CsSi3P2 (Cmc21) by r2SCAN+rVV10 -> shear modulus 20 GPa, Young's modulus 52 GPa
La2LuGa4AlO12 (Ibca) by r2SCAN -> shear modulus 82 GPa, Young's modulus 211 GPa
PbLa2O4 (R-3m) by r2SCAN -> shear modulus 43 GPa, Young's modulus 114 GPa
ZrTiC2 (R-3m) by LDA -> shear modulus 180 GPa, Young's modulus 438 GPa
PrNiGe3 (Cmmm) by r2SCAN -> shear modulus 71 GPa, Young's modulus 173 GPa
FePt2Cd (I4/mmm) by r2SCAN -> shear modulus 65 GPa, Young's modulus 174 GPa
NaCl-type TbP by r2SCAN -> shear modulus 65 GPa, Young's modulus 157 GPa
Al2CrSe4 (C2/m) by r2SCAN+rVV10 -> shear modulus 19 GPa, Young's modulus 49 GPa
Zr3NiSb7 (Pnma) by r2SCAN -> shear modulus 56 GPa, Young's modulus 140 GPa
ordered MgTe0.75Se0.25 (R32) by r2SCAN+rVV10 -> shear modulus 7 GPa, Young's modulus 20 GPa
CaMg2AlN3 (P63mc) by r2SCAN+rVV10 -> shear modulus 82 GPa, Young's modulus 201 GPa
SO3 (R-3c) by r2SCAN+rVV10 -> shear modulus 234 GPa, Young's modulus 512 GPa